Crystal & Space group & Case & Functional & Remark & Result \\
\hline
niobium disulfide & P4_2/mnm & (100) surface, 15.0 Å film & LDA & - & average DOS within approximately ±0.2 eV of the Fermi level 0.618 states/eV per atom \\
WMo2 & Cmcm & (001) surface, 8.9 Å film & PBEsol & - & average DOS within approximately ±0.2 eV of the Fermi level 0.904 states/eV per atom \\
PtAl & - & (110) film, about 13 Å thick, with Ga for the outermost Al & LDA & - & average DOS within approximately ±0.2 eV of the Fermi level 0.382 states/eV per atom \\
TaNbN2 & P-6m2 & - & PBE & - & average DOS within approximately ±0.2 eV of the Fermi level 0.185 states/eV per atom; Fermi velocity averaged over the Fermi surface 4.618 10⁵ m/s \\
CoPdGe2 & P2_1 & (001) surface, 9.7 Å film & LDA & - & average DOS within approximately ±0.2 eV of the Fermi level 0.479 states/eV per atom \\
MnNiAl2 & P4/mmm & (110) surface, 7.9 Å film & PBE & - & average DOS within approximately ±0.2 eV of the Fermi level 0.535 states/eV per atom; degree of spin polarisation around EF -26.39 %; max. atomic spin moment ms 2.966 μB \\
Ti2AlSi3 & Amm2 & (010) surface, 7.2 Å film & PBEsol & - & average DOS within approximately ±0.2 eV of the Fermi level 0.645 states/eV per atom \\
PdNiGeSi & Pmn2_1 & (100) surface, 5.2 Å film & LDA & - & average DOS within approximately ±0.2 eV of the Fermi level 0.420 states/eV per atom \\
Hf6C5 & C2/m & (110) surface, 4.7 Å film & PBE & - & average DOS within approximately ±0.2 eV of the Fermi level 0.737 states/eV per atom \\
Ta3V2C5 & Immm & (001) surface, 23.0 Å film & PBEsol & - & average DOS within approximately ±0.2 eV of the Fermi level 0.521 states/eV per atom \\
fcc copper & - & (111) surface, 10.3 Å film & PW91 & - & average DOS within approximately ±0.2 eV of the Fermi level 0.305 states/eV per atom \\
AuPb2Sn2 & Aea2 & (100) surface, 13.9 Å film & PBEsol & - & average DOS within approximately ±0.2 eV of the Fermi level 0.471 states/eV per atom \\
ThPt2Si2 & P4/nmm & (100) surface, 6.4 Å film & r²SCAN+SOC & doubtful & average DOS within approximately ±0.2 eV of the Fermi level 0.511 states/eV per atom \\
NbAl & P-6m2 & (11-20) surface, 7.3 Å film & PBEsol & doubtful & average DOS within approximately ±0.2 eV of the Fermi level 0.847 states/eV per atom \\
CoPdGeSi & P4mm & (110) surface, 9.3 Å film & PBE & - & average DOS within approximately ±0.2 eV of the Fermi level 0.655 states/eV per atom \\
NbMoSe4 & Cm & ultrathin sheet, 1 layer & PBE+D3(BJ) & - & average DOS within approximately ±0.2 eV of the Fermi level 0.680 states/eV per atom \\
Nb2SC MAX phase & P6_3/mmc & (11-20) surface, 4.9 Å film & PBE & - & average DOS within approximately ±0.2 eV of the Fermi level 0.478 states/eV per atom \\
diruthenium phosphide & Fm-3m & - & LDA & - & average DOS within approximately ±0.2 eV of the Fermi level 1.254 states/eV per atom; Fermi velocity averaged over the Fermi surface 4.946 10⁵ m/s \\
molybdenum mononitride & P6_3/mmc & (10-10) surface, 4.9 Å film & PBEsol & - & average DOS within approximately ±0.2 eV of the Fermi level 0.533 states/eV per atom \\
tin & Cmce & - & PBE & - & average DOS within approximately ±0.2 eV of the Fermi level 0.572 states/eV per atom \\
TaGe2 & P6222 & (0001) surface, 13.6 Å film & rSCAN & - & average DOS within approximately ±0.2 eV of the Fermi level 0.588 states/eV per atom \\
WTiO4 & Imm2 & - & PBEsol & - & average DOS within approximately ±0.2 eV of the Fermi level 0.292 states/eV per atom \\
cobalt disilicide & P4/mmm & (110) surface, 7.6 Å film & PBEsol & - & average DOS within approximately ±0.2 eV of the Fermi level 0.405 states/eV per atom; max. atomic spin moment ms 0.000 μB \\
Re2C & P6_3/mmc & - & PBEsol & - & average DOS within approximately ±0.2 eV of the Fermi level 0.236 states/eV per atom \\
Mg2CeLa & Fm-3m & (110) surface, 5.4 Å film & LDA & - & average DOS within approximately ±0.2 eV of the Fermi level 3.455 states/eV per atom; degree of spin polarisation around EF 52.23 %; max. atomic spin moment ms 0.603 μB \\
L12 TiZn3 & - & (111) surface, 4.5 Å film & PBE & doubtful & average DOS within approximately ±0.2 eV of the Fermi level 0.646 states/eV per atom \\
LaYC2I2 & Cm & sheet, 1 layer & WC & - & average DOS within approximately ±0.2 eV of the Fermi level 0.288 states/eV per atom \\
IrSi2 & Fm-3m & (111) surface, 16.4 Å film & PBEsol & - & average DOS within approximately ±0.2 eV of the Fermi level 0.424 states/eV per atom \\
TaNbCN & R3m & (11-20) surface, 9.5 Å film & r2SCAN & - & average DOS within approximately ±0.2 eV of the Fermi level 0.436 states/eV per atom \\
Ir3Ni2 & C2/m & (100) surface, 11.3 Å film & LDA & - & average DOS within approximately ±0.2 eV of the Fermi level 1.460 states/eV per atom \\
WMoN2 & P6_3/mmc & - & PW91 & - & average DOS within approximately ±0.2 eV of the Fermi level 0.360 states/eV per atom \\
TiHfCN & R3m & (11-20) surface, 6.3 Å film & PBEsol & - & average DOS within approximately ±0.2 eV of the Fermi level 0.434 states/eV per atom \\